According to r2SCAN+SOC, a neutral Hf monovacancy (V_Hf) in ScHfN (P3m1, #156) (supercell of 27 atoms) has an electronic density of states near the Fermi level (within about 0.4 eV) of 0.659 states/eV per atom.

According to HSE06 hybrid DFT, Ba2SeTe (R-3m) has a calculated maximum bandgap in the neighbourhood of the Fermi energy of 2.416 eV and a calculated energy of the lowest unoccupied state relative to the highest occupied state of 2.416 eV.

According to TASK, an In-for-Zr substitution (In_Zr) in zirconium vanadate (ZrV₂O₇) (Pa-3, #205) (site fraction 1/4) has a total magnetization of the cell of 1 Bohr magnetons and a maximum local spin moment of 0.070 Bohr magnetons.

At the HSE06 hybrid DFT level, SnSTe (R3m) shows an electronic density of states near the Fermi level (within about 0.4 eV) of 0.151 states/eV per atom.

At the r2SCAN meta-GGA level, CrMnAl (I4mm, #107) shows an a-axis lattice constant of 2.843 Å and a c of 8.738 Å.

According to HSE06 hybrid DFT, the (100) facet of V₂WCr₃ (Cmmm, #65) (6.2 Å thick) has an E_vac − EF of 4.91 eV.

At the HSE06 hybrid DFT level, a Cl-for-Se substitution (Cl_Se) (site 1 of 2) in Ge₃Se₂Te (P3m1, #156) (site fraction 1/8) shows a calculated maximum bandgap in the neighbourhood of the Fermi energy of 0.603 eV and a calculated energy of the lowest unoccupied state relative to the highest occupied state of 0.000 eV.

According to evGW0@PBEsol, La₄Cu₄S₇O (R3m, #160) has an optical absorption threshold at 10 per micron of 2.900 eV, a R(589 nm) of 20.03 %, a n at 589 nm of 2.620, an extinction coefficient at 589 nm of 0.000, a n at 193 nm of 2.071 and an extinction coefficient at 193 nm of 1.274.

At the r2SCAN+D3(BJ) level, a nanosheet of RuInI₆ (C2, #5) (1 layer thick) shows a maximum local spin moment of 0.768 Bohr magnetons.

According to DFT (PBEsol), a neutral Y-on-Zn antisite in Y2AuZn (P4/mmm) (32-atom cell, from the pure elements) has a defect formation energy of 2.09 eV.

According to HSE06 hybrid DFT, VCuGa₂ (P4/mmm, #123) has an electronic density of states near the Fermi level (within about 0.4 eV) of 0.230 states/eV per atom.

According to r2SCAN meta-GGA, the (100) surface of GaAlSb2 (Pca21) (15.0 Å film) has an ionization potential (IP) of 4.71 eV.

According to DFT (PBEsol), the (100) surface of CaGeO3 perovskite (Pnma) (10.6 Å film) has an ionization potential (IP) of 6.44 eV.

According to DFT (PBEsol), LaNiRhSn2 (P4/nmm) has a bulk modulus K of 114 GPa.

At the HSE06 hybrid DFT level, the (11-20) surface of RuCo2PtAl4 (R-3m) (10.3 Å film) (remark: doubtful) shows an electronic density of states near the Fermi level (within about 0.2 eV) of 0.326 states/eV per atom.

According to r2SCAN+rVV10, a neutral Rb interstitial (Rbᵢ) in rubidium indium molybdate (RbInMo₂O₈) (P-3m1, #164) (supercell of 36 atoms) has a total magnetization of the cell of 1 Bohr magnetons and a maximum local spin moment of 0.102 Bohr magnetons.